With RPBE, we obtain for interstitial B at the metastable form of the coincidence interface of Al-terminated θ-CuAl2(001) with N-terminated WC-type TaN(0001) (Γ = 1/1.08 atoms/nm², 3:15 interface supercell, twisted by 15°, TaN lattice strained 0.1% and -3.7%) (remark: the same calculation in r2SCAN missed its lab check; an idealized interface, with no sites tried inside the TaN; the clean interface may be only metastable; a lower structure may exist; the fracture surfaces are metastable; the conductor would break within itself first) a Rice-Wang ΔW_sep per solute, solute retained on the cleaved CuAl2 surface (< 0 embrittling) of -0.18 eV.
With r²SCAN, we obtain for Ag at the coincidence boundary between Cu (001) and TiN (001) (Γ = 1/0.83 atoms/nm², 13:9 interface supercell, twisted by 33.7°, TiN lattice strained 1.5% and 1.5%) (remark: this method missed its lab check; an idealized interface, with no sites tried inside the TiN) a change in Griffith work of interfacial separation per solute atom (Rice-Wang, negative if embrittling), solute on the copper fracture surface of -0.38 eV and a change in work of separation per unit area (solute on the Cu fracture surface) of -0.07 J/m^2.
With PBEsol, we obtain for Si substituting for Al at the Σ3 (111)[1-10] symmetric tilt grain boundary in NiAl with the CsCl structure (1 solute atom per 0.57 nm²) (remark: not checked against measurements) a Rice-Wang embrittlement energy per solute atom, signed negative for embrittlers and positive for cohesion enhancers, solute at its lowest-energy site on either fracture surface of -0.53 eV.
Calculations on Ni at the Σ7 symmetric tilt grain boundary with [0001] tilt axis and (21-30) boundary plane in hcp Ru (1 solute atom per 0.61 nm²) with RPBE (remark: only its sign in r2SCAN was checked against measurements; the host has moments that may be an artifact) yield a Rice-Wang embrittlement energy per solute atom, signed negative for embrittlers and positive for cohesion enhancers, solute at its lowest-energy site on either fracture surface of -0.42 eV.
Calculations on boron at the [1-10] tilt Σ11 (113) symmetric coincidence-site-lattice grain boundary in FCC Ir (1 solute atom per 0.86 nm²) with r²SCAN (remark: only its sign was checked against measurements) yield a Rice-Wang embrittlement energy per solute atom, signed negative for embrittlers and positive for cohesion enhancers, solute at its lowest-energy site on either fracture surface of -0.96 eV and a change in work of separation per unit area (solute at its most stable site on either fracture surface) of -0.18 J/m^2.
With PBEsol, we obtain for Si solute atom in the [001]-tilt Σ5 (310) symmetric grain boundary of bcc Mo (1 solute atom per 0.78 nm²) (remark: only its sign in r2SCAN was checked against measurements) a Rice-Wang embrittlement energy per solute atom, signed negative for embrittlers and positive for cohesion enhancers, solute at its lowest-energy site on either fracture surface of -0.95 eV.
With PBEsol, we obtain for the Mn atom at the Mo/Ta coincidence interface with Mo(110) ∥ bcc Ta(110) (area per solute 0.63 nm², surface cell ratio 9:8, relative rotation 19.5°, residual Ta strain 1.1% / 1.1%) (remark: the same calculation in r2SCAN missed its lab check; an idealized interface, with no sites tried inside the Ta; an atom of the conductor has entered the other material) a change in Griffith work of interfacial separation per solute atom (Rice-Wang, negative if embrittling), solute on the tantalum fracture surface of -0.10 eV.
Calculations on F at the coincidence boundary between Mo (001) and TiN (001) (Γ = 1/0.79 atoms/nm², 8:9 interface supercell, twisted by 45°, TiN lattice strained -0.7% and -0.7%) with PBEsol (remark: the same calculation in r2SCAN missed its lab check; an idealized interface, with no sites tried inside the TiN) yield a Rice-Wang ΔW_sep per solute, solute retained on the cleaved TiN surface (< 0 embrittling) of -1.79 eV.
Calculations on interstitial H at the coincidence interface of B20 CoSi(001) with TiN(001) (one solute atom per 0.77 nm², matched at 4:9 surface cells, rotated by 0°, TiN strained by -2.4% and -2.4%) with RPBE (remark: the same calculation in r2SCAN missed its lab check; an idealized interface, with no sites tried inside the TiN; the interface was relaxed in a higher electronic state; the host has moments that may be an artifact) yield a Rice-Wang ΔW_sep per solute, solute retained on the cleaved CoSi surface (< 0 embrittling) of -0.41 eV.
With RPBE, we obtain for C at the Ru(0001)/TiN(111) coincidence interface with Ti-terminated TiN (Γ = 1/1.01 atoms/nm², 16:13 interface supercell, twisted by 13.9°, TiN lattice strained 0.3% and 0.3%) (remark: the same calculation in r2SCAN missed its lab check; an idealized interface, with no sites tried inside the TiN; the conductor would break within itself first) a change in Griffith work of interfacial separation per solute atom (Rice-Wang, negative if embrittling), solute on the ruthenium fracture surface of 0.25 eV.
Calculations on Al on the Ni site at the (011) twin boundary in MnP-type NiSi (1 solute atom per 0.66 nm²) with PBEsol (remark: not checked against measurements) yield a Rice-Wang embrittlement energy per solute atom, signed negative for embrittlers and positive for cohesion enhancers, solute at its lowest-energy site on either fracture surface of -0.86 eV.
Calculations on W at the coincidence interface of Rh(111) with Si-terminated 3C-SiC(111) (one solute atom per 0.75 nm², matched at 4:3 surface cells, rotated by 30°, SiC strained by 0.7% and 0.7%) with RPBE (remark: the same calculation in r2SCAN missed its lab check; an idealized interface, with no sites tried inside the SiC; the conductor would break within itself first) yield a change in Griffith work of interfacial separation per solute atom (Rice-Wang, negative if embrittling), solute on the rhodium fracture surface of -0.28 eV.
With PBEsol, we obtain for Cl at the Σ5 (310)[001] symmetric tilt grain boundary in fcc Cu (one solute atom per 0.81 nm²) (remark: only its sign in r2SCAN was checked against measurements) a ΔW_sep per solute atom (Rice-Wang), as-cleaved solute site, negative for embrittlement of -2.58 eV.
Calculations on Al3Sc(111)/SiO2(0001) coincidence interface (α-quartz, O-terminated), Si on Al site (Γ = 1/0.87 atoms/nm², 3:4 interface supercell, twisted by 30°, SiO2 lattice strained 1.7% and 1.7%) with RPBE (remark: the same calculation in r2SCAN missed its lab check; an idealized interface, with no sites tried inside the SiO2; the partner has distorted; a lower structure may exist; the conductor would break within itself first; the fracture surfaces are metastable; the bare oxygen-rich face may have a lower form) yield a Rice-Wang ΔW_sep per solute, solute retained on the cleaved Al3Sc surface (< 0 embrittling) of 0.09 eV.
Calculations on manganese at the coincidence-lattice interface of iridium (111) with the oxygen-terminated (0001) face of α-quartz SiO2 (Γ = 1/0.83 atoms/nm², 13:4 interface supercell, twisted by 13.9°, SiO2 lattice strained -0.4% and -0.4%) with RPBE (remark: the same calculation in r2SCAN missed its lab check; an idealized interface, with no sites tried inside the SiO2; the partner has distorted; a lower, rearranged form isn't counted; the fracture surfaces are metastable; the bare oxygen-rich face may have a lower form) yield a change in Griffith work of interfacial separation per solute atom (Rice-Wang, negative if embrittling), solute on the iridium fracture surface of 0.67 eV.
Calculations on Th at the coincidence interface between Ir(111) and bilayer graphene (1 solute atom/0.83 nm², supercell matching 13:16 surface cells, rotation θ = 13.9°, ε(graphene) = -0.5%, -0.5%) with r²SCAN+rVV10 (remark: the same calculation in r2SCAN missed its lab check; an idealized interface, with no sites tried inside the graphene) yield a Rice-Wang strengthening energy η per solute atom (η < 0 for embrittlement, solute on the graphene side after separation) of 8.36 eV and a change in the work of separation per area (solute on the graphene fracture surface) of 1.62 J/m².
With RPBE, we obtain for interstitial N at the coincidence interface of Al3Sc(111) with Si-terminated 3C-SiC(111) (one solute atom per 1.16 nm², matched at 4:13 surface cells, rotated by 13.9°, SiC strained by 4.1% and 4.1%) (remark: the same calculation in r2SCAN missed its lab check; an idealized interface, with no sites tried inside the SiC; the conductor would break within itself first) a Rice-Wang ΔW_sep per solute, solute retained on the cleaved Al3Sc surface (< 0 embrittling) of 0.94 eV.
Calculations on N at the Ir(111)/TaN(0001) coincidence interface with Ta-terminated WC-type TaN (Γ = 1/1.02 atoms/nm², 16:13 interface supercell, twisted by 13.9°, TaN lattice strained 2.7% and 2.7%) with RPBE (remark: the same calculation in r2SCAN missed its lab check; an idealized interface, with no sites tried inside the TaN; the conductor would break within itself first) yield a change in Griffith work of interfacial separation per solute atom (Rice-Wang, negative if embrittling), solute on the iridium fracture surface of -0.24 eV.
Calculations on interstitial F at a Σ5 (210)[001] symmetric tilt grain boundary in C1-structured NiSi2 (1 solute atom per 1.30 nm²) with r²SCAN (remark: not checked against measurements; the cut leaves faces that lie above the crystal's plain ones) yield a Rice-Wang embrittlement energy per solute atom, signed negative for embrittlers and positive for cohesion enhancers, solute at its lowest-energy site on either fracture surface of -2.02 eV, a change in work of separation per unit area (solute at its most stable site on either fracture surface) of -0.25 J/m^2 and a free-surface segregation energy ΔE_seg^FS in NiSi2, relative to the solute on an interstitial bulk site, for the most stable site on either fracture surface (negative = segregation favored) of -4.15 eV.
With PBEsol, we obtain for Ti at the Σ11 (113)[1-10] symmetric tilt grain boundary in fcc Al (one solute atom per 0.93 nm²) (remark: only its sign in r2SCAN was checked against measurements; may depend on the cell's size) a Rice-Wang embrittlement energy per solute atom, signed negative for embrittlers and positive for cohesion enhancers, solute at its lowest-energy site on either fracture surface of 0.06 eV.
With RPBE, we obtain for Mo solute at the Ru(0001)∥bcc-Ta(110) CSL interface (area per solute 0.76 nm², surface cell ratio 6:5, relative rotation 19.5°, residual Ta strain 0.2% / -1.8%) (remark: the same calculation in r2SCAN missed its lab check; an idealized interface, with no sites tried inside the Ta; the conductor would break within itself first) a change in Griffith work of interfacial separation per solute atom (Rice-Wang, negative if embrittling), solute on the tantalum fracture surface of 1.38 eV.
Calculations on the B interstitial in the (011) twin boundary of TiSi2 with the C54 structure (Γ = 1/1.13 atoms/nm², orthorhombic axes labelled so that a < b < c) with RPBE (remark: not checked against measurements; the fracture surfaces are metastable) yield a Rice-Wang embrittlement energy per solute atom, signed negative for embrittlers and positive for cohesion enhancers, solute at its lowest-energy site on either fracture surface of -0.88 eV.
With PBEsol, we obtain for interstitial B in the coincidence interface between Ta-terminated WC-type TaN(0001) and Si-terminated CoSi2(111) (Γ = 1/0.86 atoms/nm², 7:12 interface supercell, twisted by 10.9°, TaN lattice strained -2.2% and -2.2%) (remark: the same calculation in r2SCAN missed its lab check; an idealized interface, with no sites tried inside the TaN; the conductor would break within itself first) a Rice-Wang ΔW_sep per solute, solute retained on the cleaved TaN surface (< 0 embrittling) of 0.89 eV.
Calculations on O-segregated Mo(110)/Ru(0001) coincidence interface (area per solute 1.05 nm², surface cell ratio 15:16, relative rotation 24.7°, residual Ru strain 3% / 0.9%) with RPBE (remark: the same calculation in r2SCAN missed its lab check; an idealized interface, with no sites tried inside the Ru) yield a change in Griffith work of interfacial separation per solute atom (Rice-Wang, negative if embrittling), solute on the ruthenium fracture surface of -2.01 eV.